Calculated properties

HSE06 on r²SCAN geometries run on amorphous Ga2O3, Ga atom (bonded to 5 O; to 4 O without the defect; 3.51 Å from the defect) at an O vacancy (charge +2; the missing O was bonded to 3 Ga; nearest metals Ga at 1.9 Å, Ga at 2.4 Å, Ga at 2.7 Å, Ga at 3.0 Å and Ga at 3.2 Å) (remark: such values missed their lab check; a learned potential made the glass) finished: nuclear quadrupole coupling constant C_Q of ⁷¹Ga = -19.9 MHz
r²SCAN with semicore states run on amorphous indium gallium zinc oxide with an atomic ratio of In:Ga:Zn = 2:3:1, Ga atom (bonded to 4 O at 1.82 to 1.87 Å), defect-free, melt-quenched sample 3 (remark: such values missed their lab check; a learned potential made the glass) finished: nuclear quadrupole coupling constant C_Q of ⁷¹Ga = -8.0 MHz